Calculated properties

Crystal; Space group; System; Method; Remark; Result
trigonal CrMoN2; P-3m1, No. 164; -2% (10-10) biaxial strain; DFT (PBE); doubtful; "density of states within about 0.2 eV of the Fermi level 0.668 states/eV per atom; mean Fermi velocity 4.309 10⁵ m/s; energy relative to the unstrained cell 18.46 meV/atom; mean in-plane stress, positive in tension -16.10 GPa"
rhombohedral AgLaO3; R-3c, No. 167; input structure in space group R-3c; r2SCAN meta-GGA; doubtful; density of states within about 0.2 eV of the Fermi level 0.179 states/eV per atom
cubic BiO3Rb; Pm-3m, No. 221; -; DFT (PBEsol); doubtful; density of states within about 0.2 eV of the Fermi level 0.430 states/eV per atom
tetragonal CNZr2; P4/mmm, No. 123; -; DFT (PBE); -; "density of states within about 0.2 eV of the Fermi level 0.256 states/eV per atom; mean Fermi velocity 7.936 10⁵ m/s"
tetragonal GaGeScSe4; I-4m2, No. 119; -; DFT (PBEsol); -; density of states within about 0.2 eV of the Fermi level 0.285 states/eV per atom
cubic CuSe; Fm-3m, No. 225; -; DFT (PBEsol); -; "density of states within about 0.2 eV of the Fermi level 0.491 states/eV per atom; mean Fermi velocity 8.582 10⁵ m/s; energy relative to the P63/mmc structure 15.36 meV/atom"
rhombohedral AgCrSeTe; R3m, No. 160; -3% (0001) biaxial strain; r2SCAN meta-GGA; -; "density of states within about 0.2 eV of the Fermi level 0.447 states/eV per atom; mean Fermi velocity 4.186 10⁵ m/s; spin polarisation near the Fermi level 84.05 %; largest spin moment on one atom 3.434 μB"
cubic MoSi; P2_13, No. 198; -; WC; -; density of states within about 0.2 eV of the Fermi level 0.675 states/eV per atom